Simulation summary

crystal, symmetry, system, theory, remark, result
cubic BaSnO₃ (barium tin oxide), "Pm3̄m, no. 221", "cubic perovskite structure, in tension along [100], other stresses relaxed", r2SCAN, not checked against measurements; in r2SCAN an instability sets in before the peak, engineering tensile strain at the peak stress 22.5 %
adsorbate-free Ir(111) surface, -, "ordered monolayer of the carboxylic acid C13H26O2 (R-COOH → RCOO* + ½ H2, R = dodecyl), 5.24 molecules per nm², 1 per cell", BEEF-vdW on rev-vdW-DF2 geometries, not checked against measurements; a thicker slab probably binds a little more strongly, "reaction energy per molecule (from the uncoated surface and the gas, negative if favourable) -1.31 eV"